{"compound": "single Ta adatom on 1.5% biaxially tensile-strained Cu(100)", "method": "r2SCAN+rVV10", "remark": "functionals disagree on its spin", "shortest distance to an Cu atom at the most stable adsorption site [Å]": 2.45, "height above the topmost atom of the clean surface at the most stable adsorption site [Å]": 1.58, "Bader partial charge at the energetically preferred site [e]": 0.68, "adatom local spin magnetic moment, magnitude, by Hirshfeld analysis at the energetically most favorable site [Bohr magnetons]": 1.30}